First-principles data

When a Zn atom (neighbours O at 1.90, 1.92, 2.00 and 2.23 Å; H at 1.76 Å; nearest metal Zn at 2.82 Å; 1.76 Å from the defect) at interstitial H (charge 0; as H on metal; nearest metals Zn at 1.7 Å, Zn at 1.8 Å, Ga at 2.9 Å, Ga at 3.0 Å and In at 3.1 Å) in amorphous mixed oxide of indium, gallium and zinc in the atomic proportions 1:4:1 is calculated with HSE06 on r2SCAN geometries (remark: a learned potential made the glass; the structure isn't a minimum in HSE06; this form is never the stable one in HSE06), the s-projected atomic spin population (PAW sphere) is -0.011 electrons, the atomic p spin population (PAW sphere) is 0.012 electrons and the n_d↑ − n_d↓ in the atom's PAW sphere is 0.055 electrons.
We ran HSE06 on r2SCAN geometries on an In atom (neighbours O at 2.07, 2.17, 2.18, 2.19 and 2.40 Å; H at 1.91 Å; nearest metal Zn at 3.05 Å; 1.91 Å from the defect) at interstitial H (charge 0; as H on metal; nearest metals In at 1.9 Å, Ga at 2.0 Å, Zn at 2.4 Å, In at 3.5 Å and Zn at 3.6 Å) in amorphous mixed oxide of indium, gallium and zinc in the atomic proportions 3:1:1 (remark: a learned potential made the glass; the structure isn't a minimum in HSE06; this form is never the stable one in HSE06) and found that its s-projected atomic spin population (PAW sphere) is -0.012 electrons, its atomic p spin population (PAW sphere) is -0.002 electrons and its n_d↑ − n_d↓ in the atom's PAW sphere is 0.019 electrons.
When a Ga atom (neighbours O at 1.81, 1.81 and 1.84 Å; nearest metal In at 3.01 Å; 1.91 Å from the defect) with the most spin in its sphere at an O vacancy (charge +1; the missing O was bonded to 2 In and 2 Ga; nearest metals Ga at 1.9 Å, In at 2.0 Å, In at 2.6 Å, Ga at 2.7 Å and Zn at 3.0 Å) in amorphous In-Ga-Zn oxide (In:Ga:Zn = 2:3:1) is calculated with HSE06 on r2SCAN geometries (remark: a learned potential made the glass; this form is never the stable one in HSE06), the s-projected atomic spin population (PAW sphere) is 0.060 electrons, the atomic p spin population (PAW sphere) is 0.088 electrons and the n_d↑ − n_d↓ in the atom's PAW sphere is 0.014 electrons.
When an O atom (neighbours Ga at 1.88 Å (which has 4 O), Ga at 1.93 Å (3 O), Zn at 2.10 Å (5 O), Zn at 2.19 Å (4 O); 2.89 Å from the defect) at an O vacancy holding one H (charge 0; as H on metal; the missing O was bonded to 2 Ga and 1 Zn; nearest metals Ga at 1.7 Å, Ga at 2.1 Å, Zn at 2.2 Å, Ga at 3.1 Å and Ga at 3.3 Å) in amorphous Ga-Zn oxide (Ga:Zn = 2:1) is calculated with LAK on r2SCAN geometries (remark: a learned potential made the glass; it may ionize in a larger cell; this form is never the stable one in HSE06), the s-projected atomic spin population (PAW sphere) is 0.009 electrons and the atomic p spin population (PAW sphere) is 0.058 electrons.
We ran HSE06 on r2SCAN geometries on a Ga atom (neighbours O at 1.85, 1.85, 1.87 and 1.88 Å; nearest metal In at 3.06 Å; 3.54 Å from the defect) at an O vacancy holding one H (charge 0; as H on metal; the missing O was bonded to 2 In and 1 Ga; nearest metals Ga at 1.7 Å, In at 2.7 Å, Zn at 3.3 Å, Ga at 3.3 Å and In at 3.4 Å) in InGaZnO4 in a low-density amorphous state at 4.75 g/cm³ (remark: a learned potential made the glass) and found that its s-projected atomic spin population (PAW sphere) is 0.004 electrons, its atomic p spin population (PAW sphere) is -0.001 electrons and its n_d↑ − n_d↓ in the atom's PAW sphere is 0.002 electrons.
When an In atom (neighbours O at 2.05, 2.13, 2.15, 2.17 and 2.23 Å; nearest metal Ga at 2.89 Å; 2.36 Å from the defect) at an O vacancy (charge +1; the missing O was bonded to 3 In and 1 Ga; nearest metals Ga at 1.8 Å, In at 2.4 Å, In at 2.4 Å, In at 2.5 Å and Ga at 3.6 Å) in amorphous mixed oxide of indium, gallium and zinc in the atomic proportions 2:1:2 is calculated with r2SCAN (remark: a learned potential made the glass; this form is never the stable one in HSE06), the s-projected atomic spin population (PAW sphere) is 0.002 electrons, the atomic p spin population (PAW sphere) is 0.001 electrons and the n_d↑ − n_d↓ in the atom's PAW sphere is 0.002 electrons.
When an O atom (neighbours Ga at 1.88 Å (which has 4 O), Ga at 1.91 Å (5 O), Ga at 2.01 Å (5 O); 2.56 Å from the defect) at an O vacancy (charge +1; the missing O was bonded to 3 Ga; nearest metals Ga at 1.7 Å, Ga at 2.0 Å, Ga at 2.8 Å, Ga at 3.1 Å and Ga at 3.4 Å) in non-crystalline Ga2O3 is calculated with r2SCAN (remark: a learned potential made the glass; it may ionize in a larger cell; this form is never the stable one in HSE06), the s-projected atomic spin population (PAW sphere) is 0.021 electrons and the atomic p spin population (PAW sphere) is 0.051 electrons.
When an In atom (neighbours O at 2.05, 2.12, 2.15 and 2.24 Å; nearest metal Ga at 3.06 Å; 1.89 Å from the defect) with the most spin in its sphere at an O vacancy (charge +1; the missing O was bonded to 4 In; nearest metals In at 1.9 Å, In at 2.1 Å, In at 2.3 Å, In at 2.5 Å and Ga at 3.4 Å) in amorphous InGaO_x (In/Ga = 2/1) is calculated with LAK on r2SCAN geometries (remark: a learned potential made the glass; it may ionize in a larger cell; this form is never the stable one in HSE06), the s-projected atomic spin population (PAW sphere) is 0.049 electrons, the atomic p spin population (PAW sphere) is 0.028 electrons and the n_d↑ − n_d↓ in the atom's PAW sphere is 0.006 electrons.